DFT results

Measurements on unstrained RbF (NaCl structure, Fm-3m) find an electronic permittivity of 1.93 (290 K). Measurements on unstrained RbF (cubic, Fm-3m) find a refractive index of 1.396 (at 589 nm). According to LDA, RbF in Fm3̄m (uniaxial strain ε = +2% along [110]) has a lowest Γ-point phonon frequency excluding acoustic modes (imaginary reported as negative) of 166.8 cm-1, a relative permittivity ε_r (electronic contribution, averaged over directions) of 2.224 and a n_∞ (orientational average) of 1.492.